[GGA-PBEsol] HfNi₂Si₂ (I4/mmm), point defect Sb_Hf, sublattice concentration 1/5: substitution energy E_sub = 4.18 eV